First-principles data

| Formula | Case | Method | Remark | +2/+1 CTL relative to the ZnO VBM [eV] |
|---|---|---|---|---|
| O vacancy with added NH near the interface of amorphous Al2O3 on ZnO(11-20) | depth in a-Al2O3 = 0.5 Å, relative to interface 1 | HISS | one site in one model; a metastable level in HSE06; the passivant doesn't stay bonded at the defect; its depth differs with its charge; the same calculation in HSE06 missed its lab check | 2.07 |